Computed values

1. CaNbS3 (Pm-3m, no. 221), on the lattice of SrNbS3: r2SCAN mean distance to the nearest neighbour 2.619 Å, mean distance from the Ca site to its 12 nearest neighbours 3.421 Å
2. Ce2ZnNiN (P4/mmm, no. 123): LDA density of states within about 0.2 eV of the Fermi level 2.035 states/eV per atom